{"formula": "indium monosulfide", "sg": "No. 187", "case": "neutral vacancy on the indium sublattice (V_In) (site 1 of 2), in the indium-rich limit, using a cell of 32 atoms", "xc": "PBEsol+D3(BJ)", "remark": "doubtful: it includes the strain energy of another functional's geometry", "formation energy E_f [eV]": 3.0}
{"formula": "Hf2TaS5Se", "sg": "No. 156", "case": "neutral tantalum antisite on the hafnium site (Ta_Hf) (site 2 of 2), 36-atom supercell, elemental reference states", "xc": "PBE", "remark": "doubtful: it includes the strain energy of another functional's geometry", "formation energy E_f [eV]": 1.7}
{"formula": "TaSe2", "case": "neutral Se vacancy in a sheet, 36-atom cell, Ta-rich", "xc": "MACE-MPA-0 (machine-learned potential)", "formation energy E_f [eV]": 1.1}
{"formula": "Ge7Si3", "sg": "Imm2", "case": "neutral Ge vacancy (site 2 of 4), 30-atom cell, Si-rich", "xc": "PET-OMat-S (machine-learned potential)", "formation energy E_f [eV]": 2.5}
{"formula": "Al3PAs2", "sg": "I-4m2", "case": "neutral Al interstitial, 30-atom cell, from the pure elements", "xc": "r2SCAN", "formation energy E_f [eV]": 4.3}
{"formula": "BiSb3SeTe5", "sg": "No. 8", "case": "neutral vacancy on the tellurium sublattice (V_Te) (site 3 of 5), 30-atom supercell, elemental reference states", "xc": "PET-OMat-S+D3(BJ) (machine-learned potential)", "formation energy E_f [eV]": 1.4}
{"formula": "In4PAs2Sb", "sg": "Amm2", "case": "neutral Sb-on-P antisite, 32-atom cell, from the pure elements", "xc": "r²SCAN+SOC", "remark": "doubtful: it includes the strain energy of another functional's geometry", "formation energy E_f [eV]": 0.0}
{"formula": "β-RuP4", "sg": "P-1", "case": "neutral P vacancy (site 4 of 6), 30-atom cell, P-rich", "xc": "MACE-MPA-0 (machine-learned potential)", "formation energy E_f [eV]": 2.1}
{"formula": "A-type yttrium oxide", "sg": "No. 164", "case": "neutral interstitial hydrogen atom (H_i), O-rich chemical potentials, 30 atoms per supercell, biaxial ε∥ = +1% in (0001)", "xc": "SevenNet-0 (machine-learned potential)", "formation energy E_f [eV]": 1.1}
{"formula": "In2GaAs2Sb", "sg": "P3m1", "case": "neutral In vacancy (site 4 of 4), 36-atom cell, from the pure elements", "xc": "r2SCAN", "remark": "doubtful: it includes the strain energy of another functional's geometry", "formation energy E_f [eV]": 1.8}
{"formula": "Zr4Al2CN", "sg": "No. 164", "case": "neutral carbon antisite on the nitrogen site (C_N), 32-atom supercell, elemental reference states", "xc": "PET-OMAD-S (machine-learned potential)", "formation energy E_f [eV]": 1.8}
{"formula": "scheelite-type lutetium orthovanadate", "sg": "No. 88", "case": "neutral vacancy on the oxygen sublattice (v_O), 24-atom supercell, elemental reference states", "xc": "PBE", "formation energy E_f [eV]": 5.0}
{"formula": "ordered In0.5Ga0.5S", "sg": "No. 160", "case": "neutral gallium antisite on the indium site (Ga_In), 28-atom supercell, elemental reference states", "xc": "LDA", "remark": "doubtful: it includes the strain energy of another functional's geometry", "formation energy E_f [eV]": -0.3}
{"formula": "tantalum nitride", "sg": "No. 164", "case": "neutral vacancy on the nitrogen sublattice (V_N), in the nitrogen-rich limit, using a cell of 36 atoms", "xc": "PBEsol", "formation energy E_f [eV]": 4.0}
{"formula": "ordered Sn0.5Ge0.25Si0.25", "sg": "No. 156", "case": "neutral germanium self-interstitial (Ge_i), 32-atom supercell, elemental reference states", "xc": "PET-OMAD-S (machine-learned potential)", "formation energy E_f [eV]": 1.3}
{"formula": "Hf2ZrSe5Te", "case": "neutral zirconium antisite on the selenium site (Zr_Se) (site 4 of 5) in a sheet, 27-atom supercell, elemental reference states", "xc": "PBE", "remark": "doubtful: it includes the strain energy of another functional's geometry", "formation energy E_f [eV]": 4.2}
{"formula": "PdSeS", "sg": "No. 14", "case": "neutral vacancy on the selenium sublattice (V_Se), 24-atom supercell, elemental reference states", "xc": "PBE", "remark": "doubtful: it relaxed to a cell whose proportions differ from the given one's by over 8%", "formation energy E_f [eV]": 1.6}
{"formula": "ZrTi7N4", "sg": "Amm2", "case": "neutral Ti vacancy (site 2 of 4), 24-atom cell, from the pure elements", "xc": "PBE", "formation energy E_f [eV]": 3.5}
{"formula": "WSSe", "case": "neutral vacancy on the selenium sublattice (V_Se) in a sheet, 36-atom supercell, elemental reference states", "xc": "PBE", "remark": "doubtful: it includes the strain energy of another functional's geometry", "formation energy E_f [eV]": 2.4}
{"formula": "WMoSe4", "sg": "P-6m2", "case": "neutral Se vacancy (next to 3 Mo), under -1.6% of biaxial strain in the (0001) plane, 24-atom cell, from the pure elements", "xc": "optB88-vdW", "formation energy E_f [eV]": 2.5}
{"formula": "Na3AlGeSe", "sg": "No. 9", "case": "neutral vacancy on the sodium sublattice (V_Na) (6-fold site), 24-atom supercell, elemental reference states", "xc": "PBEsol", "formation energy E_f [eV]": 1.1}
{"formula": "Y3Sc4InN8", "sg": "No. 6", "case": "neutral yttrium antisite on the scandium site (Y_Sc) (site 3 of 4), 32-atom supercell, elemental reference states", "xc": "PBEsol", "remark": "doubtful: it includes the strain energy of another functional's geometry", "formation energy E_f [eV]": 0.2}
{"formula": "MgSnAs2", "sg": "No. 160", "case": "neutral interstitial hydrogen atom (H_i), 28-atom supercell, elemental reference states", "xc": "PBE", "formation energy E_f [eV]": 0.5}
{"formula": "Al6As2PSb3", "sg": "No. 157", "case": "neutral vacancy on the arsenic sublattice (V_As), 36-atom supercell, elemental reference states", "xc": "LAK", "remark": "doubtful: it includes the strain energy of another functional's geometry", "formation energy E_f [eV]": 3.9}